Simulation summary

[Boltzmann equation in r2SCAN+U] CrF3 in R-3c: wave-like tunneling fraction of the lattice thermal conductivity at 300 K from the Boltzmann transport equation with r2SCAN+U = 2.77 %, average phonon linewidth-to-frequency ratio at 300 K from the Boltzmann transport equation with r2SCAN+U = 1.15 %
[DFT-r2SCAN] Ti2CSe in P63/mmc: modulus of rigidity = 125 GPa, Young's modulus = 302 GPa
[r2SCAN+rVV10] HgGa4Sb4Te in R3m: average volume per atom = 29.6 Å^3/atom
[r2SCAN+U] AlV2O6 in P21: crystallographic density D_x = 4.33 g/cm^3, energy relative to competing phases = 39 meV per atom
[Meep, on r2SCAN] TbCuAs2 in P4/nmm: contrast of the reticle's dense line/space pattern = 95.5 %, two-pitch best-focus delta of the mask = 6.4 nm
[r2SCAN0] Ba3Sc4O9 in R-3m: electronic dielectric constant = 3.87, wavenumber of the lowest optical phonon at the Γ point = -62 cm⁻¹, max. Gamma-point phonon frequency (incl. LO/TO splitting) = 754 cm⁻¹
[Boltzmann equation in the hybrid HSE06] monoclinic Gd2MoO6: proportion of lattice thermal conductivity due to interband phonon tunnelling at 300 K (Boltzmann transport, HSE06) = 23.15 %, average fractional linewidth Γ/ω at T = 300 K from the HSE06 phonon BTE = 2.65 %
[DFT-r2SCAN] Mn2Pt5Ga in Pbam: ΔE_f = -0.66 eV/atom